Simulation summary

## cubic SrSi₂, (001)-oriented surface, 4.9 Å film
r²SCAN results
mean distance to the nearest neighbour: 2.610 Å
distance between the film's outermost nuclei: 3.500 Å
shortest distance between two atoms: 2.323 Å

## Mg₂SnSiN₄ [I4̄], (100)-oriented surface, 11.8 Å film
PBEsol results
mean distance to the nearest neighbour: 1.869 Å
distance between the film's outermost nuclei: 10.86 Å
shortest distance between two atoms: 1.729 Å

## Ni₂GeSi, (010)-oriented film, about 12 Å thick (on the ordered crystal's own axes), with Ti for the outermost Ge
PBE results
mean distance to the nearest neighbour: 2.339 Å
height between the outermost atoms: 10.14 Å
distance from a replaced site to the nearest atom of the rest of the film: 2.435 Å

## MgCd3HgTe5 [Imm2], (100) surface, 7.0 Å film
PBE results
mean distance to the nearest neighbour: 2.809 Å
distance between the film's outermost nuclei: 5.103 Å
shortest distance between two atoms: 2.757 Å

## C54-TiSi₂, (100)-oriented surface, 7.2 Å film
PBE results
mean distance to the nearest neighbour: 2.459 Å
distance between the film's outermost nuclei: 5.925 Å
shortest distance between two atoms: 2.396 Å

## FeMoAs₂ [Pmn2₁], (100)-oriented surface, 10.0 Å film
PBE results
mean distance to the nearest neighbour: 2.421 Å
distance between the film's outermost nuclei: 8.640 Å
shortest distance between two atoms: 2.319 Å

## W2Ta [P-3m1], (10-10) surface, 15.8 Å film
PBE results
mean distance to the nearest neighbour: 2.695 Å
distance between the film's outermost nuclei: 14.07 Å
shortest distance between two atoms: 2.549 Å

## ZrSnS₂Se₂ [Pm], 2D slab, 1 layer
PBE+D3(BJ) results
mean distance to the nearest neighbour: 2.581 Å
height between the outermost atoms: 3.135 Å
lattice constant a: 3.670 Å
lattice constant b: 6.578 Å